First-principles data

N dangling bond bonded to three Ga, close to the interface of Si3N4 on polar Al0.25Ga0.75N faces, 1.0 Å inside Al0.25Ga0.75N from interface 2, Si3N4/Al0.25Ga0.75N on the (000-1) N face
functional: HSE06
remark: one site in one model
integrated spin density in charge state 0: 1 μ_B
nearest-neighbor distance of the N atom, to Ga, charge state 0: 1.913 angstrom
IAO atomic charge of N for the defect in charge state 0: -0.60 e
Hirshfeld spin on the main spin-bearing atom, N, q = 0: 0.71 μ_B